{"compound": "HgZnSeS", "space_group": "R3m", "system": "4 + 4 superlattice", "method": "PBE", "ρ_calc [g/cm^3]": 6.210, "mean NN distance [Å]": 2.474, "lattice parameter along the a axis [Å]": 4.131, "c [Å]": 81.87, "Se–neighbour distance averaged over the 4 closest atoms [Å]": 2.582, "S–neighbour distance averaged over the 4 closest atoms [Å]": 2.507}